Calculated properties

formula, case, theory, remark, Mo 3d5/2 core-electron binding energy (CEBE) from EF on a scale anchored to one measured line [eV], ΔEB(Mo 3d5/2) relative to the substrate line [eV]
0.5 ML O(3-fold hollow)/Mo(110)-(2×1), "surface Mo atom (bonded to H, O and 10 Mo; 1.2 Å below the adsorbate-free surface's top heavy atom) beside reacted B2H6 (split into B2H5 (on Mo and O) and H (on Mo)), at a coverage of 0.89/nm²", RPBE ΔSCF on r2SCAN+rVV10 geometries, "its lab check passed, but had no case like this; other products may be lower", 227.80, -0.10